SiO2 (amorphous, 4.1 surface OH per nm²), Cl atom (in AlCl2; bonded to Al) of the adsorbed product of the step O-H* + AlCl3 → O-AlCl2* + HCl, coverage 0.69 per nm²; r²SCAN ΔSCF on r²SCAN+rVV10 geometries (remark: not checked against measurements; one small patch, and a learned potential made the glass; the surface is metastable, as it has a lower form; the product may have lower forms); EB(Cl 2p3/2) − EB(Cl 2p3/2, Cl bonded to Al in AlCl3 gas): -1.72 eV; Cl 2p3/2 binding-energy shift excluding final-state relaxation, relative to Cl bound to Al in gaseous AlCl3: -1.15 eV; final-state contribution to the Cl 2p3/2 core-level shift relative to Cl bonded to Al in gas-phase AlCl3: -0.57 eV